We ran DFT (PBE) on HfTiGeSi3 in C2 and found that its formation energy is -0.47 eV/atom.
When a carbon-for-phosphorus substitution (next to 1 Mo, 3 Ta and 2 W) in MoWTaP$_{3}$ in Cm (with 16.7% carbon) is calculated with DFT (PBEsol), the lattice constant a is 8.398 Å, the lattice constant b is 3.200 Å, the lattice constant c is 6.381 Å, the mean distance from the doped site to its 6 nearest neighbours is 2.343 Å and the change in volume per atom is -4.485 %.
When a tantalum-for-rhenium substitution in cubic rhenium trioxide in Pm$\bar{3}$m (1-in-8 replacement) is calculated with r2SCAN+SOC (remark: doubtful: it includes the strain energy of another functional's geometry), the substitution energy is -3.74 eV.
We ran DFT (LDA) on chromium tetraboride in Immm and found that its density of states within about 0.2 eV of the Fermi level is 0.104 states/eV per atom.
When the Pt$_{2}$GeSi (100) surface in Pmn2$_{1}$ (9.1 Å thick layer) is calculated with DFT (PBE), the calculated band gap is 0.00 eV.
When an aluminum-for-cobalt substitution in fluorite-type cobalt disilicide (1-in-8 replacement) is calculated with WC, the density of states within about 0.4 eV of the Fermi level is 0.259 states/eV per atom.
We ran PBE+U on an ultrathin sheet of chromium oxybromide and found that its electron affinity is 4.72 eV.
We ran DFT (r2SCAN) on a molybdenum-for-vanadium substitution in VTaC in P$\bar{3}$m1 (1-in-8 replacement) and found that its substitution energy is 0.35 eV.
We ran DFT (PBEsol) on the MoHfN$_{2}$ (11$\bar{2}$0) surface in P$\bar{6}$m2 (6.0 Å thick layer) and found that its surface energy is 1.88 J/m2.
When the Mg$_{2}$AsI (11$\bar{2}$0) surface in P3m1 (8.2 Å thick layer) is calculated with HSE06@PBE, the electron affinity is 3.36 eV.
When the (11-20) surface of InGaP2 in R-3m (7.6 Å film) is calculated with DFT (LDA), the density of states within about 0.2 eV of the Fermi level is 0.310 states/eV per atom.
When SnSSe in P2/m is calculated with PET-OMAD-S+D3(BJ) (machine-learned potential), the volume is 22.4 Å³/atom.
When SnSi$_{5}$C$_{2}$ in P$\bar{4}$2m is calculated with DFT (r2SCAN) (remark: doubtful: the cell and its end members may not have kept one structure), the energy of mixing from Sn3Si5 and Si5C3 in the P-43m structure is 301.3 meV/atom.
When a neutral vacant magnesium site (site 1 of 3) in Zn$_{2}$CdMg$_{3}$O$_{6}$ in P3m1 (simulation box of 36 atoms) is calculated with DFT (PBE), the net spin moment of the cell is 1.998 μB and the largest spin moment on one atom is 0.358 μB.
When an ultrathin sheet of AlInCdS$_{4}$ in R3m (2-layer) is calculated with r2SCAN+D3(BJ) (remark: doubtful), the ionization energy is 5.19 eV.
When Sc2GaAl3N6 in C2/m is calculated with PET-OMAD-S (machine-learned potential), the shear modulus (Hill average) is 153.2 GPa, the Young's modulus (Hill average) is 372.3 GPa, the highest zone-centre vibration of the computed cell is 674.1 cm⁻¹ and the energy of mixing from ScAlN2 and GaAlN2 in the R-3m structure is 8.015 meV/atom.